rev-vdW-DF2//r²SCAN+rVV10 predicts that the reaction O-H* + HfCl4 → O-HfCl3* + HCl at a full inhibitor layer of 1,2,4-triazole (bound by triazole + OH* → C2H2N3* + H2O; 4.2 per nm²), less one molecule per cell, on amorphous HfO2 with 6.7 OH per 100 Å² of surface (1.19 nm² cell) (remark: not checked against measurements; one patch of a glass that a learned potential made; other bonds change too) has a ΔE, separated reactants → separated products of -0.41 eV.

r²SCAN+rVV10 gives the reaction [C2H2N3]* + Ru(tmm)(CO)3 → [C2H2N3]Ru(tmm)(CO)2* + CO (Ru(tmm)(CO)3 = tricarbonyl(trimethylenemethane)ruthenium) at a full inhibitor layer of 1,2,4-triazole (bound by triazole → C2H2N3* + ½ H2; 5.4 per nm²), less one molecule per cell, on bare copper(111) (1.48 nm² cell) (remark: not checked against measurements) a reaction energy from the separated reactants to the adsorbed products of 0.31 eV and a ΔE, separated reactants → separated products of 0.57 eV.

rev-vdW-DF2//r²SCAN+rVV10 gives the reaction WCl4* + H2 → WHCl3* + HCl on TiN(111) with the next layer's N sites all occupied by O, H on one in three O, and the product of WCl5 reacting at O-H* to give O-WCl4* and HCl (0.93 nm² cell) (remark: not checked against measurements; the precursor's own reaction is doubtful) a reaction energy from the separated reactants to the adsorbed products of 1.03 eV, a ΔE, separated reactants → separated products of 1.33 eV and a desorption energy of the gaseous by-product of 0.30 eV.

optB88-vdW//r²SCAN+rVV10 predicts that the reaction [C4H9S]* + MoO2Cl2 → Cl* + [C4H9S]MoO2Cl at a full inhibitor layer of butanethiol (bound by BuSH → C4H9S* + ½ H2; 6.1 per nm²), less one molecule per cell, on bare tungsten(110) (1.48 nm² cell) (remark: not checked against measurements; the reference layer relaxed to a lower form) has a ΔE, separated reactants → separated products of 0.93 eV.

rev-vdW-DF2//r²SCAN+rVV10 predicts that the reaction MoO2Cl2 → MoO2Cl* + Cl* at a full inhibitor layer of (dimethylamino)trimethylsilane (bound by SiMe3(NMe2) → SiC3H9* + C2H6N*; 1.1 per nm²), less one molecule per cell, on Mo(110) with a (2×1) overlayer of 0.5 ML O in threefold hollow sites (1.82 nm² cell) (remark: not checked against measurements) has a reaction energy from the separated reactants to the adsorbed products of -2.23 eV.

rev-vdW-DF2//r²SCAN+rVV10 predicts that the reaction O-H* + Mo(MeCp)(CO)2(NO) → O-Mo(CO)2(NO)* + MeCpH (Mo(MeCp)(CO)2(NO) = dicarbonyl(methylcyclopentadienyl)(nitrosyl)molybdenum) at a full inhibitor layer of (dimethylamino)trimethylsilane (bound by SiMe3(NMe2) + H* → SiC3H9* + C2H7N; 2.8 per nm²), less one molecule per cell, on amorphous SiO2 with 4.1 OH per 100 Å² of surface (1.45 nm² cell) (remark: not checked against measurements; one patch of a glass that a learned potential made; the slab has a lower form) has a ΔE, separated reactants → separated products of 1.00 eV.

rev-vdW-DF2//r²SCAN+rVV10 gives the reaction HfCl4 → HfCl3* + Cl* at a full inhibitor layer of aniline (bound by aniline → C6H6N* + ½ H2; 4.0 per nm²) on Ru(0001), with a quarter layer of O in hcp hollows (2×2) (1.76 nm² cell) (remark: not checked against measurements; includes a rearrangement of the surface; other bonds change too; the inhibitors move aside, over an unknown barrier) a reaction energy from the separated reactants to the adsorbed products of -0.56 eV.

r²SCAN+rVV10 gives the reaction Ru(EtCp)2 → C14H17Ru* + H* (by C-H scission; Ru(EtCp)2 = bis(ethylcyclopentadienyl)ruthenium) at a full inhibitor layer of bis(dimethylamino)dimethylsilane (bound by SiMe2(NMe2)2 + H* → SiC4H12N* + C2H7N; 2.0 per nm²) on amorphous MoO3 surface bearing 4.1 OH groups per square nanometer, a model of the native oxide on Mo metal (1.46 nm² cell) (remark: not checked against measurements; one patch of a glass that a learned potential made) a reaction energy from the separated reactants to the adsorbed products of -0.25 eV.

r²SCAN+rVV10 predicts that the reaction C2H3O2* → C2H2O + HO* at a full inhibitor layer of acetic acid (bound by AcOH → C2H3O2* + ½ H2; 7.2 per nm²) on bare platinum(111) (1.67 nm² cell) (remark: this method missed its lab check on layers' densities and losses; other bonds change too; the products may lie far above their lowest places) has a ΔE_rxn to the adsorbed products of 2.21 eV.